{"formula": "Si(100)-(2×1), with one OH and one H on each dimer, and every OH on the same side of the row", "case": "band of the antisymmetric deformation of CH3 bonded to N (mixed with the antisymmetric deformation of CH3 bonded to C; the lower in wavenumber of 2 such; 3 modes per cell) at the reacting site after the step O-H* + Hf(NEtMe)4 → O-Hf(NEtMe)3* + HNEtMe, 1.2 nm² cell", "xc": "PBEsol", "remark": "the product may have lower forms", "intensity-weighted band center in the harmonic approximation [cm⁻¹]": 1375}
{"formula": "gaseous B(CO)⁻", "case": "triplet, anion of: carbonylboron", "xc": "ωB97X-D3(BJ)", "harmonic vibrational wavenumber (mode 1 of 4, in increasing order) [cm⁻¹]": 359, "harmonic vibrational wavenumber (mode 2 of 4, in increasing order) [cm⁻¹]": 361, "harmonic vibrational wavenumber (mode 3 of 4, in increasing order) [cm⁻¹]": 992, "harmonic vibrational wavenumber (mode 4 of 4, in increasing order) [cm⁻¹]": 1886}
{"formula": "hydroxyl-covered (0001) face of alpha-Al2O3 with 15.3 bridged OH groups/nm²", "case": "band of the bend of OH bonded to two Al (the 2nd highest in wavenumber of 3 such; 2 modes per cell) at the reacting site before the step O-H* + SiCl4 → O-SiCl3* + HCl, 1.4 nm² cell", "xc": "rev-vdW-DF2", "remark": "such values missed their lab check in r2SCAN+rVV10; less sure, as it couples to atoms that were held", "intensity-weighted band center in the harmonic approximation [cm⁻¹]": 791}
{"formula": "β-phase Si3N4 (0001) surface with areal densities of 6.0 NH2/nm² and 6.0 NH/nm²", "case": "band of the antisymmetric C-H stretch of CH2 bonded to two C (mixed with the antisymmetric C-H stretch of CH2 bonded to C and Si; antisymmetric C-H stretch of CH3 bonded to C; one mode per cell) at the reacting site after the step N-H* + Si(nPr)Cl3 → N-Si(nPr)Cl2* + HCl, 1.5 nm² cell", "xc": "r2SCAN+rVV10", "remark": "such values missed their lab check in r2SCAN+rVV10; the product may have lower forms", "harmonic wavenumber [cm⁻¹]": 3063, "anharmonic frequency (Morse estimate) [cm⁻¹]": 2932, "harmonic vibrational frequency upon H-to-D isotopic substitution [cm⁻¹]": 2267}
{"formula": "gaseous MoOCl2", "case": "name: dichlorooxomolybdenum", "xc": "ωB97X-D3(BJ)", "harmonic vibrational wavenumber (mode 1 of 6, in increasing order) [cm⁻¹]": 104, "harmonic vibrational wavenumber (mode 2 of 6, in increasing order) [cm⁻¹]": 115, "harmonic vibrational wavenumber (mode 3 of 6, in increasing order) [cm⁻¹]": 197, "harmonic vibrational wavenumber (mode 4 of 6, in increasing order) [cm⁻¹]": 398, "harmonic vibrational wavenumber (mode 5 of 6, in increasing order) [cm⁻¹]": 449, "harmonic vibrational wavenumber (mode 6 of 6, in increasing order) [cm⁻¹]": 1112}
{"formula": "α-cristobalite SiO2(101) surface with 4.9 single silanol groups per nm²", "case": "band of the Si-O stretch of OH bonded to Si (mixed with the bend of OH bonded to Si; motion of the slab's own bonds; 4 modes per cell) at the reacting site before the step O-H* + Si(nPr)(OMe)3 → O-Si(nPr)(OMe)2* + MeOH, 1.6 nm² cell", "xc": "PBEsol", "remark": "such values missed their lab check in r2SCAN+rVV10", "intensity-weighted band center in the harmonic approximation [cm⁻¹]": 895}
{"formula": "gaseous AlOCl2⁻", "case": "singlet, anion of: dichlorooxoaluminium", "xc": "ωB97X-D3(BJ)", "harmonic vibrational wavenumber (mode 1 of 6, in increasing order) [cm⁻¹]": 162, "harmonic vibrational wavenumber (mode 2 of 6, in increasing order) [cm⁻¹]": 220, "harmonic vibrational wavenumber (mode 3 of 6, in increasing order) [cm⁻¹]": 258, "harmonic vibrational wavenumber (mode 4 of 6, in increasing order) [cm⁻¹]": 403, "harmonic vibrational wavenumber (mode 5 of 6, in increasing order) [cm⁻¹]": 484, "harmonic vibrational wavenumber (mode 6 of 6, in increasing order) [cm⁻¹]": 1052}
{"formula": "otherwise H-covered Ge(110)", "case": "band of the bend of GeH bonded to three Ge (4 modes per cell) at the reacting site before the step H2S(g) → SH* + H* (at two bonded surface atoms (bare Ge and bare Ge)), 1.4 nm² cell", "xc": "r2SCAN+rVV10", "intensity-weighted band center in the harmonic approximation [cm⁻¹]": 574, "harmonic vibrational frequency upon H-to-D isotopic substitution [cm⁻¹]": 410}